Calculated properties

FeCaSrRaSe6 in F-43m, No. 216 was studied in HSE06 (remark: doubtful: it includes the strain energy of another functional's geometry), where its heat of formation equals -1.06 eV/atom.
Cd3MgSe3Te in Pmm2, No. 25 ((001) biaxial strain, ε = +0.5%) was studied in SOGGA, where its electronic DOS in a window of about ±0.2 eV centered on the Fermi energy equals 0.205 states/eV per atom, its total energy per atom referenced to zero strain equals 0.320 meV/atom and its average in-plane stress (σ_xx + σ_yy)/2 (tensile > 0) equals 0.568 GPa.
NaCl-type ZnSe was studied in PBEsol+SOC, where its electronic DOS in a window of about ±0.2 eV centered on the Fermi energy equals 0.369 states/eV per atom and its ⟨v_F⟩ equals 4.589 10⁵ m/s.
Within PBEsol, TiVO4 in I-4m2 is found to have an electronic DOS in a window of about ±0.2 eV centered on the Fermi energy of 0.515 states/eV per atom, a spin polarization near E_F of 88.99 % and a largest on-site spin moment of 0.896 μ_B.
VRuCoPt in Pmmm was studied in PBEsol, where its min. optical phonon freq. at Γ (imag. as negative) equals 67.99 cm⁻¹.
SnPb3S4 in Cmmm, No. 65 (6 GPa) was studied in r2SCAN, where its length of lattice vector a equals 8.160 angstrom, its cell parameter along the b axis equals 11.53 angstrom, its cell parameter along the c axis equals 4.074 angstrom, its density equals 7.528 g/cm^3, its average nearest-neighbor distance ⟨d_NN⟩ equals 2.862 angstrom and its minimum distance from S to its nearest neighbors equals 2.842 angstrom.
Within MACE-MPA-0 (machine-learned potential), Ti3NbSe8 in P-3m1 (remark: doubtful: it includes the strain energy of another functional's geometry) is found to have a heat of formation of -1.03 eV/atom.
FeAlSn in I4mm (+1.5% biaxial strain in the (001) plane) was studied in LAK, where its magnetization M equals 0.70 μ_B/atom.
Within HSE06, NbTiSe4 in C2/m, No. 12 (remark: doubtful: the average over energy may be far from the value at the Fermi level itself, and can even change the other way) is found to have an electronic DOS in a window of about ±0.4 eV centered on the Fermi energy of 0.292 states/eV per atom.
Within HSE12s, SnSiO4 in F-43m, No. 216 is found to have a calculated E_g of 5.38 eV.
Al2In2STe3 in P3m1, No. 156 ((0001) biaxial strain, ε = -1%) was studied in N12, where its electron effective mass equals 0.19 m₀.
Mg6GeO8 in Fm-3m, No. 225 (+1.6% equibiaxial strain in (001), other strain components zero) was studied in r²SCAN+rVV10 (remark: doubtful), where its direction-averaged hole mass m_h (harmonic mean) equals 2.597 m₀.